When a Sb atom occupying a Pd lattice site (SbPd) in TiPdGe (No. 189) (on 1 of 9 sublattice sites) is calculated with r²SCAN, the substitution energy is 2.8 eV.
We ran r²SCAN on a Br atom occupying a Te lattice site (BrTe) (next to 6 Pb) in Pb$_{2}$SnSTe$_{2}$ (No. 156) (on 1 of 8 sublattice sites) (remark: doubtful) and found that its net spin moment of the cell is 0.000 μB and its largest spin moment on one atom is 0.000 μB.
We ran DFT-LDA on a Pb$_{5}$Se$_{4}$Te(110) slab (No. 139) (12.4 Å slab) and found that its ionization potential is 4.8 eV.
When Rh4NiZnIn2 (P4/mmm) is calculated with r²SCAN, the lattice constant a is 4.370 Å and the lattice constant c is 6.167 Å.